AgSb₃ in R3̄m | HSE (remark: doubtful: it includes the strain energy of another functional's geometry) | formation energy: 0.13 eV per atom
Zr₆Al₂InN₃ in Cmcm | HSE (remark: doubtful: it includes the strain energy of another functional's geometry) | formation energy: -1.22 eV per atom
MnFe3Au8Zn4 in Pm-3m | MS2 (remark: doubtful: it includes the strain energy of another functional's geometry) | formation energy: -0.10 eV per atom
InAlSeS in Pnma | LAK (remark: doubtful: it includes the strain energy of another functional's geometry) | formation energy: -0.86 eV per atom
Hf₂WIrO₈ in Cmm2 | r²SCAN | formation energy: -2.60 eV per atom
RbLiWO4 in I-4 | GGA-PBEsol | formation energy: -2.26 eV per atom
FeCo₅Pt₆ in P4/mmm | AM05 (remark: doubtful: it includes the strain energy of another functional's geometry) | formation energy: -0.09 eV per atom
Ba₂Sr₂Ga₁₂Al₃In in I4mm | GGA-PBEsol | formation energy: -0.40 eV per atom
In₄Al₃GaS₆Se₂, atomically thin sheet | PET-OMat-S (machine-learned potential) | formation energy: -0.67 eV per atom
La3AuZn2 in P4/mmm | GGA-PBEsol | formation energy: -0.43 eV per atom
V3Cr2W3 in Fmmm | r²SCAN | formation energy: 0.04 eV per atom
NaRhS2 in P-3m1 | r²SCAN | formation energy: -0.96 eV per atom
Pt3S2Te2Se2, sheet | AM05 (remark: doubtful: it includes the strain energy of another functional's geometry) | formation energy: -0.26 eV per atom
Ca₆NiRhCu₂ in Pm | MS-PBEl (remark: doubtful: it includes the strain energy of another functional's geometry) | formation energy: -0.06 eV per atom
Pd₂InAl in P4/mmm | r²SCAN+SOC (remark: doubtful: it includes the strain energy of another functional's geometry) | formation energy: -0.73 eV per atom
Cs₃Rb₂AuBiSb in R3m | LDA | formation energy: -0.55 eV per atom